crystal	space group	case	functional	remark	log10 of the diffusion coefficient in m²/s at 100 °C	log10 of the diffusion coefficient in m²/s at 400 °C	log10 of the diffusion coefficient in m²/s at 800 °C	diffusion Ea (local Arrhenius slope, 400 °C) [eV]	base-10 logarithm of the Arrhenius prefactor for diffusion in m²/s at 400 °C
Ni3Si	Pm-3m	Br migration by the interstitial mechanism, at rest Br takes a site of Si and pushes that atom out	r2SCAN+rVV10 + harmonic transition-state theory on rescaled r2SCAN geometries and vibrations	not checked against measurements; the small cell strains the interstitial, raising its energy; the small cell strains the saddle, raising its energy; one saddle of the network is mostly a move of host atoms, with an assumed prefactor; most of the impurity would be trapped at vacancies, so a measured diffusivity would be lower; reaching this path from the most stable site may cost more	-18.0	-13.5	-11.4	0.75	-7.9
cubic niobium carbide	Fm-3m, cubic	F interstitial migration, host C pushed off its site and replaced by F in the relaxed initial state	r2SCAN+rVV10 + harmonic transition-state theory on rescaled r2SCAN geometries and vibrations	not checked against measurements; one saddle of the network is mostly a move of host atoms, with an assumed prefactor; most of the impurity would be trapped at vacancies, so a measured diffusivity would be lower	-36.3	-23.9	-18.1	2.06	-8.5
Ti2AlC	P63/mmc	F migration by the interstitial mechanism, in the fastest direction, within the (001) plane	PBEsol + harmonic transition-state theory on rescaled r2SCAN geometries and vibrations	not checked against measurements; one saddle of the network is mostly a move of host atoms, with an assumed prefactor	-20.1	-14.0	-11.1	1.03	-6.3